Formula  Symmetry  Theory  Remark  Formation energy from the elements [eV/atom]
BaRh6Si4  P-6m2, No. 187  PET-MAD-S 1.6 (machine-learned potential)  -  -0.83
As4O7  P-1, No. 2  rev-vdW-DF2  doubtful: it includes the strain energy of another functional's geometry  -1.21
KCo2As2  I4/mmm, No. 139  LDA  doubtful: it includes the strain energy of another functional's geometry  -0.42
NbCo5  P-62m, No. 189  PET-OMat-S (machine-learned potential)  -  -0.02
MgRh2B2  I4/mmm, No. 139  HSE  doubtful: it includes the strain energy of another functional's geometry  -0.59
Ba3Cu2AgO6  C2/m, No. 12  GGA-PBEsol  -  -1.62
Ti4TaWAl6  C2/m, No. 12  r2SCAN+D3(BJ)-ATM  -  -0.36
Ca2InO3F  P4/nmm  HSE  -  -2.55
ordered Si1.5Ge1.5N4  R-3m, No. 166  PET-MAD-S 1.6 (machine-learned potential)  -  -0.55
ordered Si2.25Ge0.75N4  P1, No. 1  r²SCAN  -  -1.00
HgZn5S5Se  P3m1, No. 156  PBEsol+D3  doubtful: it includes the strain energy of another functional's geometry  -0.77
Fr5CuO2S  P4/mmm  GGA-PBEsol  -  -0.93
Cu2Si  P-62m, No. 189  SCAN+rVV10  -  0.00
BaSrW2O8  I-4  HSE  doubtful: it includes the strain energy of another functional's geometry  -2.68
Heusler ZrPd2In  -  GGA-PBEsol  -  -0.73
Ca2MgH6  P-3m1  SCAN  -  -0.51
Ge3InGaTe6  R3m  r2SCAN+SOC  doubtful: it includes the strain energy of another functional's geometry  -0.15
Mo3C  Immm, No. 71  SCAN+rVV10  doubtful: it includes the strain energy of another functional's geometry  0.04
Mo2Pt3Ni  P-6m2, No. 187  RPA@r2SCAN  doubtful: it includes the strain energy of another functional's geometry  -0.14
ordered Hf0.5Zr0.5RhP  R3m, No. 160  GGA-PBEsol  -  -1.07
Ca2Sn3As  Cm, No. 8  HSE  -  -0.49
TiNbSe4  P-3m1, No. 164  r²SCAN  doubtful: it includes the strain energy of another functional's geometry  -1.13
Hf3ZrCN3  Pmmm, No. 47  MS0  -  -1.62
NiPt3Al8  Pm-3m  r²SCAN  -  -0.83
CaAg2Se2  P-3m1, No. 164  rSCAN  doubtful: it includes the strain energy of another functional's geometry  -0.97
Ta2WMoP4  Pmm2  WC  doubtful: it includes the strain energy of another functional's geometry  -0.80
HfAu2Al  Fm-3m, No. 225  GGA-PBEsol  -  -0.54
Hf2WNi  P4/mmm, No. 123  SevenNet-l3i5 (machine-learned potential)  -  -0.25
In5P3SO2  Pmm2, No. 25  GGA-PBEsol  -  -0.51
Ag5InSb  P4/mmm, No. 123  WC  -  0.08
HfNb5C3N3  P3m1  r2SCAN-L  -  -0.97
ordered Sc0.4In0.2Ga0.4N  I4mm, No. 107  GGA-PBEsol  -  -0.77